First-principles data

| formula | method | remark | result |
|---|---|---|---|
| W diffusion along a Σ9 symmetric tilt grain boundary in bcc Mo with (114) boundary plane and [11̄0] tilt axis | RPBE | the same calculation in r2SCAN missed its lab check | substitutional W energy relative to the most stable W site there 0.00 eV; energy difference between the substitutional W–vacancy pair on Mo sites and the most stable state of W there 1.57 eV; energy difference between the W interstitial or interstitialcy and the most stable state of W there 1.49 eV |
| W diffusion along the Σ7 (0001) twist grain boundary in hcp Ru | DFT-PBEsol | the same calculation in r2SCAN missed its lab check | substitutional W energy relative to the most stable W site there 0.00 eV; energy difference between the substitutional W–vacancy pair on Ru sites and the most stable state of W there 1.95 eV |